Simulation summary

We ran PBE0-D4//rev-vdW-DF2 on solid Ru(C11H16N)2 (molecular crystal, space group P21212, 2 formula units per primitive cell, hypothetical packing copied from the Fe analogue) (remark: the same calculation in rev-vdW-DF2 missed its lab check on differences between like compounds) and found that its static sublimation energy (no vibrations) is 110.3 kJ/mol, its sublimation enthalpy at 298 K (estimated as the static energy minus 2RT) is 105.4 kJ/mol and its D4 dispersion part of the static sublimation energy is 129.4 kJ/mol. We ran PBE0-D4//rev-vdW-DF2 on solid Zr(C5H5)2(CH6B)2 (CH6B has SMILES [BH3-]C) (molecular crystal, space group Pna21, 4 formula units per primitive cell) (remark: the same calculation in rev-vdW-DF2 missed its lab check on differences between like compounds) and found that its static sublimation energy (no vibrations) is 102.3 kJ/mol, its sublimation enthalpy at 298 K (estimated as the static energy minus 2RT) is 97.3 kJ/mol and its D4 dispersion part of the static sublimation energy is 98.4 kJ/mol. We ran rev-vdW-DF2 on the sublimation of crystalline Al2(NiPr2)2H4 as intact molecules (molecular crystal in the C2/c structure, primitive cell of 2 formula units) (remark: this method missed its lab check on differences between like compounds; this functional's sublimation energies depend on the pseudopotentials) and found that its static sublimation energy (no vibrations) is 123.8 kJ/mol, its sublimation enthalpy at 298 K is 120.6 kJ/mol, its energy to separate the crystal into unrelaxed molecules is 125.1 kJ/mol and its energy change of a free molecule on relaxing from its shape in the crystal is -1.3 kJ/mol. We ran r2SCAN-D4//rev-vdW-DF2 on solid Y(C5HMe4)3 (C5HMe4 has SMILES Cc1c(C)c(C)[cH-]c1C) (molecular crystal, space group R-3, 2 formula units per primitive cell) (remark: the same calculation in rev-vdW-DF2 missed its lab check on differences between like compounds) and found that its static sublimation energy (no vibrations) is 133.2 kJ/mol, its sublimation enthalpy at 298 K is 128.9 kJ/mol and its D4 dispersion part of the static sublimation energy is 90.7 kJ/mol. We ran r2SCAN+rVV10//rev-vdW-DF2 on the sublimation 1/2 In2(C6H14NO)2(Me)4(s) → InC8H20NO(g) (C6H14NO has SMILES CNCC(C)(C)C[O-]) (molecular crystal, SG P21/c, 2 f.u./primitive cell, hypothetical packing modeled on the Al analog) (remark: the same calculation in rev-vdW-DF2 missed its lab check on differences between like compounds) and found that its static sublimation energy (no vibrations) is 146.9 kJ/mol and its sublimation enthalpy at 298 K (estimated as the static energy minus 2RT) is 141.9 kJ/mol. We ran r2SCAN+rVV10//rev-vdW-DF2 on solid Ti(C11H19O4)2(NMe2)2 (C11H19O4 has SMILES CC(C)(C)OC(=O)C=C([O-])OC(C)(C)C) (molecular crystal, space group P-1, 4 formula units per primitive cell) (remark: the same calculation in rev-vdW-DF2 missed its lab check on differences between like compounds) and found that its static sublimation energy (no vibrations) is 144.9 kJ/mol and its sublimation enthalpy at 298 K (estimated as the static energy minus 2RT) is 139.9 kJ/mol. When the sublimation Ga2(C5H10N)2H4(s) → Ga2(C5H10N)2H4(g) (C5H10N has SMILES C1CC[N-]CC1) (molecular crystal in the P21/c structure, primitive cell of 2 formula units) is calculated with rev-vdW-DF2 (remark: this method missed its lab check on differences between like compounds; this functional's sublimation energies depend on the pseudopotentials), the static sublimation energy (no vibrations) is 102.4 kJ/mol, the sublimation enthalpy at 298 K is 97.9 kJ/mol, the energy to separate the crystal into unrelaxed molecules is 103.4 kJ/mol and the energy change of a free molecule on relaxing from its shape in the crystal is -1.0 kJ/mol. We ran rev-vdW-DF2 on solid Ti(C15H27Si)2 (C15H27Si has SMILES Cc1c(C)c([Si](C)(C)C(C)(C)C)[c-](C)c1C) (crystalline molecular solid, P21/c, 2 formula units per primitive unit cell, crystallographic disorder removed in the model) (remark: this method missed its lab check on differences between like compounds; this functional's sublimation energies depend on the pseudopotentials) and found that its static sublimation energy (no vibrations) is 156.8 kJ/mol, its sublimation enthalpy at 298 K (estimated as the static energy minus 2RT) is 151.9 kJ/mol, its energy to separate the crystal into unrelaxed molecules is 170.2 kJ/mol and its energy change of a free molecule on relaxing from its shape in the crystal is -13.4 kJ/mol. We ran r2SCAN-D4//rev-vdW-DF2 on the sublimation 1/4 Ir4F20(s) → IrF5(g) (molecular crystal, space group P21/c, 2 formula units per primitive cell, hypothetical packing copied from the Rh analogue) (remark: the same calculation in rev-vdW-DF2 missed its lab check on differences between like compounds) and found that its static sublimation energy (no vibrations) is 182.6 kJ/mol and its sublimation enthalpy at 298 K is 177.2 kJ/mol. We ran PBE0-D4//rev-vdW-DF2 on solid In(C7H9O2)3 (C7H9O2 has SMILES CC(=O)C1=C([O-])CCC1) (molecular crystal, space group P21/c, 4 formula units per primitive cell, hypothetical packing copied from the Al analogue) (remark: the same calculation in rev-vdW-DF2 missed its lab check on differences between like compounds) and found that its static sublimation energy (no vibrations) is 168.2 kJ/mol, its sublimation enthalpy at 298 K (estimated as the static energy minus 2RT) is 163.2 kJ/mol and its D4 dispersion part of the static sublimation energy is 174.6 kJ/mol. We ran rev-vdW-DF2 on solid Cu(C8H5F3NO)2 (C8H5F3NO has SMILES [O-]C(=Cc1ccccn1)C(F)(F)F) (molecular crystal in the P-1 structure, primitive cell of 2 formula units) (remark: this method missed its lab check on differences between like compounds; this functional's sublimation energies depend on the pseudopotentials) and found that its static sublimation energy (no vibrations) is 142.5 kJ/mol, its sublimation enthalpy at 298 K is 138.3 kJ/mol, its energy to separate the crystal into unrelaxed molecules is 157.9 kJ/mol and its energy change of a free molecule on relaxing from its shape in the crystal is -15.4 kJ/mol. We ran rev-vdW-DF2 on solid Co(C14H24N2)(C5H5) (C14H24N2 has SMILES C(C=NC1CCCCC1)=NC1CCCCC1) (molecular crystal, space group P-1, 2 formula units per primitive cell) (remark: this method missed its lab check on differences between like compounds; this functional's sublimation energies depend on the pseudopotentials) and found that its static sublimation energy (no vibrations) is 138.6 kJ/mol, its sublimation enthalpy at 298 K is 134.6 kJ/mol, its energy to separate the crystal into unrelaxed molecules is 140.4 kJ/mol and its energy change of a free molecule on relaxing from its shape in the crystal is -1.8 kJ/mol.